Relaxed structures from a DFT study of the reaction SiHCl3* → SiHCl2* + Cl* on Ni/Si-terminated NiSi(111) precovered with 1.9 (Cp) per nm²

They can include metastable forms and reference structures, such as a clean host or a free molecule. Learned potentials proposed many of the starting structures, and made any amorphous part.

A slab (C15H15Ni56Si64), relaxed in rev-vdW-DF2 with the first 68 atoms held:
150
Lattice="12.7812 0 0 -2.3901 12.0786 0 0 0 27.5" pbc="T T F"
Si 12.391 1.375 6
Si 5.402 4.395 6
Si 11.195 7.415 6
Si 4.207 10.434 6
Ni 7.761 0.351 6.214
Ni 0.773 3.371 6.214
Ni 6.566 6.391 6.214
Ni -0.422 9.41 6.214
Si 2.795 2.331 6.349
Si 8.588 5.351 6.349
Si 1.6 8.37 6.349
Si 7.393 11.39 6.349
Si 8.068 2.721 6.425
Si 1.08 5.741 6.425
Si 6.873 8.76 6.425
Si -0.115 11.78 6.425
Ni 10.09 1.681 6.56
Ni 3.102 4.701 6.56
Ni 8.895 7.721 6.56
Ni 1.907 10.74 6.56
Si 5.46 0.657 6.774
Si 11.253 3.677 6.774
Si 4.265 6.697 6.774
Si 10.058 9.716 6.774
Ni 4.741 2.824 7.511
Ni 10.534 5.844 7.511
Ni 3.546 8.863 7.511
Ni 9.339 11.883 7.511
Ni 1.213 1.257 7.78
Ni 7.007 4.277 7.78
Ni 0.018 7.296 7.78
Ni 5.811 10.316 7.78
Si 7.483 0.404 8.517
Si 0.494 3.424 8.517
Si 6.288 6.443 8.517
Si -0.701 9.463 8.517
Ni 8.646 2.4 8.731
Ni 1.658 5.42 8.731
Ni 7.451 8.439 8.731
Ni 0.463 11.459 8.731
Si 10.668 1.36 8.866
Si 3.16 1.75 8.942
Si 3.68 4.379 8.866
Si 8.953 4.77 8.942
Si 9.473 7.399 8.866
Si 1.965 7.789 8.942
Si 2.485 10.419 8.866
Si 7.758 10.809 8.942
Ni 5.182 0.71 9.077
Ni 10.975 3.73 9.077
Ni 3.987 6.749 9.077
Ni 9.78 9.769 9.077
Si 6.345 2.706 9.291
Si -0.643 5.725 9.291
Si 5.15 8.745 9.291
Si -1.838 11.765 9.291
Ni -0.167 1.853 10.028
Ni 5.627 4.873 10.028
Ni -1.362 7.892 10.028
Ni 4.432 10.912 10.028
Ni 9.087 0.286 10.296
Ni 2.099 3.305 10.296
Ni 7.892 6.325 10.296
Ni 0.903 9.345 10.296
Si 8.368 2.453 11.033
Si 1.38 5.472 11.033
Si 7.173 8.492 11.033
Si 0.185 11.512 11.033
Ni 9.515 4.441 11.218
Ni 8.358 10.479 11.186
Ni 2.522 7.475 11.259
Si 5.75 0.409 11.401
Ni 3.739 1.472 11.382
Si 11.48 3.348 11.436
Si 4.544 6.403 11.399
Si 9.848 6.787 11.426
Si 10.35 9.436 11.371
Si 2.865 9.83 11.405
Si 11.009 0.739 11.518
Si 4.073 3.79 11.595
Ni -0.918 5.716 11.559
Ni 4.872 8.772 11.578
Ni -2.107 11.791 11.57
Si 1.434 1.721 11.717
Ni 6.109 2.764 11.735
Si 7.235 4.778 11.747
Si 6.098 10.737 11.749
Si 0.234 7.763 11.82
Ni 7.718 0.778 12.489
Ni 6.49 6.947 12.537
Ni 0.617 3.895 12.586
Ni -0.569 9.963 12.632
Ni 1.761 11.393 12.717
Ni 8.743 8.294 12.785
Ni 2.918 5.389 12.853
Ni 9.847 2.23 12.956
Si 9.266 4.408 13.593
Ni 10.403 6.436 13.643
Si 2.177 7.464 13.636
Ni 3.325 9.505 13.641
Si 8.078 10.354 13.575
Ni 11.613 0.344 13.728
Si 3.302 1.192 13.845
Si 7.469 2.572 13.834
Ni 1.057 1.676 13.879
Ni 6.864 4.773 13.896
Si 10.589 8.797 13.935
Ni 5.705 10.623 13.931
Si 3.746 11.77 13.915
Ni 4.53 3.64 13.971
Si -0.227 5.558 13.964
Si 4.881 5.963 13.972
Si 5.264 8.403 13.988
Si 11.803 2.663 14.055
Ni -0.117 7.79 14.061
Si -1.433 11.546 14.129
Si 8.168 6.597 14.242
Si 1.153 9.821 14.209
Si 2.228 3.669 14.252
Si 9.403 0.36 14.378
C 5.761 0.791 15.448
C 4.29 1.279 15.544
C 6.663 2.056 15.515
C 0.024 4.737 15.704
C 4.382 2.753 15.847
C 5.71 3.196 15.766
C 11.869 3.507 15.82
C 10.786 9.367 15.771
C -1.059 10.607 15.812
C 1.441 4.168 15.98
C 0.392 10.038 15.952
H 10.852 3.761 16.157
C -1.121 8.203 16.158
C 0.2 8.566 16.246
H 5.989 0.137 16.309
H 3.715 0.719 16.302
H 7.43 1.988 16.306
H 6.051 4.113 16.253
H 9.848 9.467 16.333
H 11.25 7.232 16.439
H 3.653 3.267 16.47
H 2.102 4.91 16.461
H -0.226 5.476 16.488
H 1.003 7.928 16.617
C -0.148 2.583 16.72
H 1.013 10.568 16.69
H -1.298 11.269 16.662
C 1.143 2.952 16.819
H 12.195 1.685 17.161
H 1.901 2.4 17.379
